{"compound": "ZnNiCl6", "space_group": "R-3", "system": "constrained to the NiCuCl6 lattice", "method": "HSE06", "calculated band-gap energy [eV]": 1.2}
{"compound": "AlGa2B2N5", "space_group": "R3m", "method": "HSE06", "calculated band-gap energy [eV]": 4.0}
{"compound": "Mo3V2Nb4", "space_group": "P-3m1", "system": "(0001) in-plane biaxial strain of +2%, no out-of-plane cell relaxation", "method": "r²SCAN", "calculated band-gap energy [eV]": 0.0}
{"compound": "Fe2P-type palladium silicide", "system": "(10-10)-plane biaxial strain: +1%", "experiment": "unstrained Pd2Si (P-62m): band gap 0 eV (a metal, no gap)", "method": "r²SCAN", "calculated band-gap energy [eV]": 0.0}
{"compound": "ScMgSi6", "space_group": "P4/mmm", "method": "r²SCAN", "calculated band-gap energy [eV]": 0.0}
{"compound": "RuMnNb4", "space_group": "Pmmn", "method": "PBEsol", "calculated band-gap energy [eV]": 0.0}
{"compound": "Ir8Ni", "space_group": "I4/mmm", "system": "-0.75% uniaxial strain along [100]", "method": "r²SCAN", "calculated band-gap energy [eV]": 0.0}
{"compound": "Ti3CrP4", "space_group": "P2/m", "method": "HISS", "remark": "not the ground state", "calculated band-gap energy [eV]": 0.0}